Calculated properties

formula; system; theory; remark; result
gas-phase reaction Hf(NHMe)4 → Hf(NHMe)3 + NHMe; -; ωB97M-V//PBE0-D3(BJ); not checked against measurements; "bond dissociation energy at 298 K (as an enthalpy) 411.2 kJ mol⁻¹; reaction Gibbs energy, Δ_rG, at T = 298 K and p = 1 bar 359 kJ mol⁻¹; reaction Gibbs energy, Δ_rG, at T = 500 K and p = 1 bar 322 kJ mol⁻¹; reaction Gibbs energy, Δ_rG, at T = 700 K and p = 1 bar 286 kJ mol⁻¹"
the gas-phase reaction GaH2Me → GaHMe + H; -; PBE0-D3(BJ); not checked against measurements; "bond dissociation energy at 298 K (as an enthalpy) 323.6 kJ mol⁻¹; ΔS of reaction at T = 298 K and p = 1 bar 126 J/(mol K)"
gas-phase reaction Al(NMe2)3 → Al(NMe2)2 + NMe2; -; PBE0-D3(BJ); not checked against measurements; "bond dissociation energy at 298 K (as an enthalpy) 364.9 kJ mol⁻¹; ΔS of reaction at T = 298 K and p = 1 bar 206 J/(mol K)"
gas-phase reaction Sc(dmae)3 → Sc(dmae)2 + dmae; dmae: 2-dimethylaminoethoxo; PBE0-D3(BJ); "not checked against measurements; the functionals disagree widely"; "bond dissociation energy at 298 K (as an enthalpy) 493.7 kJ mol⁻¹; ΔS of reaction at T = 298 K and p = 1 bar 232 J/(mol K)"
gas-phase reaction RhCp(CO)(thf) → RhCp(CO) + THF; thf: tetrahydrofuran; PBE0-D3(BJ); "not checked against measurements; a ground state's spin is unsure"; "bond dissociation energy at 298 K (as an enthalpy) 88.7 kJ mol⁻¹; ΔS of reaction at T = 298 K and p = 1 bar 167 J/(mol K)"
the gas-phase reaction SiMe3(Me-amd) → SiMe2(Me-amd) + Me; Me-amd: N,N'-dimethylacetamidinato; r2SCAN-D4//PBE0-D3(BJ); -; bond dissociation energy at 298 K (as an enthalpy) 324.3 kJ mol⁻¹
gas-phase reaction TiCl3(iPr-amd) → TiCl3 + iPr-amd; iPr-amd: N,N'-diisopropylacetamidinato; r2SCAN-D4//PBE0-D3(BJ); not checked against measurements; bond dissociation energy at 298 K (as an enthalpy) 349.1 kJ mol⁻¹
the gas-phase reaction Si(SiMe3)(NMe2)3 → Si(NMe2)3 + SiMe3; -; CCSD(T)//PBE0-D3(BJ); -; bond dissociation energy at 298 K (as an enthalpy) 329.7 kJ mol⁻¹
gas-phase reaction SiHMe(OEt)2 → SiHMe(OEt) + OEt; -; r2SCAN-D4//PBE0-D3(BJ); not checked against measurements; bond dissociation energy at 298 K (as an enthalpy) 461.4 kJ mol⁻¹
gas-phase reaction BCl3(NMe3) → BCl3 + NMe3; -; r2SCAN-D4//PBE0-D3(BJ); this method missed its lab check; bond dissociation energy at 298 K (as an enthalpy) 120.5 kJ mol⁻¹
the gas-phase reaction ReCp(CO)2(NCMe) → ReCp(CO)2 + MeCN; NCMe: acetonitrile; r2SCAN-D4//PBE0-D3(BJ); not checked against measurements; bond dissociation energy at 298 K (as an enthalpy) 187.3 kJ mol⁻¹
gas-phase reaction AsCl2(OMe) → AsCl2 + OMe; -; r2SCAN-D4//PBE0-D3(BJ); not checked against measurements; bond dissociation energy at 298 K (as an enthalpy) 289.0 kJ mol⁻¹
the gas-phase reaction Cr(CO)5(PF3) → Cr(CO)4(PF3) + CO; -; ωB97M-V//PBE0-D3(BJ); this method missed its lab check; "bond dissociation energy at 298 K (as an enthalpy) 167.4 kJ mol⁻¹; reaction Gibbs energy, Δ_rG, at T = 298 K and p = 1 bar 122 kJ mol⁻¹; reaction Gibbs energy, Δ_rG, at T = 500 K and p = 1 bar 90 kJ mol⁻¹; reaction Gibbs energy, Δ_rG, at T = 700 K and p = 1 bar 58 kJ mol⁻¹"
gas-phase reaction BiH2(OEt) → BiH2 + OEt; -; ωB97M-V//PBE0-D3(BJ); not checked against measurements; "bond dissociation energy at 298 K (as an enthalpy) 223.6 kJ mol⁻¹; reaction Gibbs energy, Δ_rG, at T = 298 K and p = 1 bar 171 kJ mol⁻¹; reaction Gibbs energy, Δ_rG, at T = 500 K and p = 1 bar 135 kJ mol⁻¹; reaction Gibbs energy, Δ_rG, at T = 700 K and p = 1 bar 100 kJ mol⁻¹"
the gas-phase reaction WF2(OH)4 → WF2(OH)3 + OH; -; ωB97M-V//PBE0-D3(BJ); not checked against measurements; "bond dissociation energy at 298 K (as an enthalpy) 341.2 kJ mol⁻¹; reaction Gibbs energy, Δ_rG, at T = 298 K and p = 1 bar 293 kJ mol⁻¹; reaction Gibbs energy, Δ_rG, at T = 500 K and p = 1 bar 261 kJ mol⁻¹; reaction Gibbs energy, Δ_rG, at T = 700 K and p = 1 bar 229 kJ mol⁻¹"
gas-phase reaction BiH2(OSiMe3) → BiH2 + OSiMe3; -; r2SCAN-D4//PBE0-D3(BJ); not checked against measurements; bond dissociation energy at 298 K (as an enthalpy) 278.2 kJ mol⁻¹
gas-phase reaction SnH2(NMe2)2 → SnH(NMe2)2 + H; -; PBE0-D3(BJ); -; "bond dissociation energy at 298 K (as an enthalpy) 275.6 kJ mol⁻¹; ΔS of reaction at T = 298 K and p = 1 bar 123 J/(mol K)"
gas-phase reaction InCl2(acac) → InCl(acac) + Cl; acac: acetylacetonato; CCSD(T)//PBE0-D3(BJ); not checked against measurements; bond dissociation energy at 298 K (as an enthalpy) 384.5 kJ mol⁻¹
gas-phase reaction Te(CF3)2 → Te(CF3) + CF3; -; PBE0-D3(BJ); spin-orbit coupling is treated only roughly; "bond dissociation energy at 298 K (as an enthalpy) 200.4 kJ mol⁻¹; ΔS of reaction at T = 298 K and p = 1 bar 178 J/(mol K)"
the gas-phase reaction CrO2 → CrO + O; -; CCSD(T)//PBE0-D3(BJ); "not checked against measurements; a large T1 diagnostic"; bond dissociation energy at 298 K (as an enthalpy) 521.5 kJ mol⁻¹
gas-phase reaction SiCl2(NMe2)2 → SiCl(NMe2)2 + Cl; -; ωB97M-V//PBE0-D3(BJ); -; "bond dissociation energy at 298 K (as an enthalpy) 489.3 kJ mol⁻¹; reaction Gibbs energy, Δ_rG, at T = 298 K and p = 1 bar 445 kJ mol⁻¹; reaction Gibbs energy, Δ_rG, at T = 500 K and p = 1 bar 414 kJ mol⁻¹; reaction Gibbs energy, Δ_rG, at T = 700 K and p = 1 bar 383 kJ mol⁻¹"
the gas-phase reaction InF3(C2H4) → InF3 + C2H4; -; CCSD(T)//PBE0-D3(BJ); -; bond dissociation energy at 298 K (as an enthalpy) 71.2 kJ mol⁻¹
gas-phase reaction Si(SiMe3)F3 → SiF3 + SiMe3; -; ωB97M-V//PBE0-D3(BJ); -; "bond dissociation energy at 298 K (as an enthalpy) 371.3 kJ mol⁻¹; reaction Gibbs energy, Δ_rG, at T = 298 K and p = 1 bar 318 kJ mol⁻¹; reaction Gibbs energy, Δ_rG, at T = 500 K and p = 1 bar 281 kJ mol⁻¹; reaction Gibbs energy, Δ_rG, at T = 700 K and p = 1 bar 243 kJ mol⁻¹"
gas-phase reaction Ag(acnac) → Ag + acnac; acnac: 4-methylamino-3-penten-2-onato; PBE0-D3(BJ); not checked against measurements; "bond dissociation energy at 298 K (as an enthalpy) 202.5 kJ mol⁻¹; ΔS of reaction at T = 298 K and p = 1 bar 142 J/(mol K)"